Calculated properties

| formula | symmetry | system | theory | remark | result |
|---|---|---|---|---|---|
| Li4NI | No. 166 | neutral vacant I site, 24 atoms per supercell | DFT (LDA) | doubtful | M_tot per cell 0.110 μ_B; largest atomic spin magnetic moment 0.014 μ_B |
| BiSbTe3 | - | neutral Bi-on-Te antisite (next to 3 Bi and 3 Sb) in a sheet, 20-atom cell | SCAN | doubtful: the moment doesn't fit the electron count, so bands are partly filled on this k-mesh | M_tot per cell 0.778 μ_B; largest atomic spin magnetic moment 0.114 μ_B |
| β-silicon nitride | No. 176 | C-on-N substitution (site 2 of 2), on 1 of 24 sublattice sites | LAK | - | M_tot per cell 1 μ_B; largest atomic spin magnetic moment 0.396 μ_B |
| Bi2SbTe3 | P3m1 | neutral Bi vacancy (site 3 of 4), 36-atom cell | PBE+D3 | doubtful: the moment doesn't fit the electron count, so bands are partly filled on this k-mesh | M_tot per cell 0.628 μ_B; largest atomic spin magnetic moment 0.076 μ_B |
| wurtzite ZnO | P63mc | N substituting for O, 5.56% N | DFT (LDA) | doubtful | M_tot per cell 0.963 μ_B |
| ordered Hf0.75Zr0.25O2 | No. 25 | Ta-on-Hf substitution (site 2 of 2), on 1 of 6 sublattice sites | DFT-PBEsol | - | M_tot per cell 0.957 μ_B; largest atomic spin magnetic moment 0.629 μ_B |
| ZnMgSSe | No. 156 | Fe-on-Zn substitution (site 3 of 4), 8.33% Fe doping | DFT-PBE | - | M_tot per cell 4 μ_B; largest atomic spin magnetic moment 3.282 μ_B |
| InGa2AlO6 | R3 | neutral In vacancy, 40-atom cell | DFT-PBEsol | - | M_tot per cell 3 μ_B; largest atomic spin magnetic moment 0.409 μ_B |
| trirutile lithium hexafluorotitanate | - | neutral vacant F site (site 2 of 2), 36 atoms per supercell | RPBE | - | M_tot per cell 1 μ_B; largest atomic spin magnetic moment 0.418 μ_B |
| bismuth monotelluride | No. 164 | neutral vacant Bi site (site 3 of 3), 36 atoms per supercell | PBE+D3 | doubtful | M_tot per cell 0.923 μ_B |
| KBr | Pm-3m | neutral H interstitial, 32-atom cell | DFT-r2SCAN | - | M_tot per cell 1 μ_B; largest atomic spin magnetic moment 0.312 μ_B |
| ordered Al0.75In0.25N | No. 215 | Sn-on-In substitution, on 1 of 4 sublattice sites | DFT-PBE | doubtful | M_tot per cell 0.311 μ_B; largest atomic spin magnetic moment 0.028 μ_B |
| β-gallium(III) selenide | No. 9 | Ge-on-Ga substitution (site 1 of 2), 8.33% Ge doping | DFT-r2SCAN | doubtful: the moment doesn't fit the electron count, so bands are partly filled on this k-mesh | M_tot per cell 0.898 μ_B; largest atomic spin magnetic moment 0.154 μ_B |
| marcasite-type osmium diphosphide | No. 58 | neutral Os-on-P antisite defect, 24 atoms per supercell | DFT-PBEsol | - | M_tot per cell 0.971 μ_B; largest atomic spin magnetic moment 0.514 μ_B |
| Al2H3P3O9 | P63/m | F substituting for O (2-fold site), 1 in 18 | DFT-PBE | - | M_tot per cell 1 μ_B; largest atomic spin magnetic moment 0.105 μ_B |
| SnTi2Sr2BaO9 | No. 156 | neutral Ti-on-Sr antisite defect (site 1 of 2), 30 atoms per supercell | SCAN | - | M_tot per cell 2 μ_B; largest atomic spin magnetic moment 0.936 μ_B |